monoclinic Th-Zn-Al compound Th4ZnAl3 (Pm) | DFT (r2SCAN) | E_form: -0.31 eV per atom